DFT results

When InGa6As7 (space group I-4m2) is calculated with GFN1-xTB (tight binding), the min. optical phonon freq. at Γ (imag. as negative) is 26.52 cm-1.

We ran MACE-MPA-0 (machine-learned potential) on Sc2BaSnO6 (space group R3) and found that its min. optical phonon freq. at Γ (imag. as negative) is 92.99 cm-1.

We ran DFT (r2SCAN) on TiAgCu4 (space group F-43m) (+3% shear strain between [001] and [110]) and found that its min. optical phonon freq. at Γ (imag. as negative) is 94.85 cm-1.

We ran DFT (r2SCAN) on ZrAuZn4 (space group P6/mmm) (-0.8% biaxial strain in the (11-20) plane) and found that its min. optical phonon freq. at Γ (imag. as negative) is 70.52 cm-1.

When Ga2Se2S (space group Cm) is calculated with r2SCAN+D3(BJ), the min. optical phonon freq. at Γ (imag. as negative) is 33.13 cm-1.

When Hf4CO3 (space group Pm-3m) is calculated with SevenNet-l3i5 (machine-learned potential), the min. optical phonon freq. at Γ (imag. as negative) is -110.5 cm-1.

We ran DFT (PBEsol) on Zn3Al (space group I4/mmm) and found that its min. optical phonon freq. at Γ (imag. as negative) is 113.0 cm-1, its ab-plane electron-phonon resistivity at room temperature is 4.101 μΩ cm, its ρph(300 K) along c is 4.401 μΩ cm, its electron-phonon coupling constant λ is 0.491 and its electron mean free path (EMFP) at room temperature is 14.33 nm.

When WRhNi4 (space group F-43m) is calculated with SevenNet-0 (machine-learned potential), the min. optical phonon freq. at Γ (imag. as negative) is -63.40 cm-1.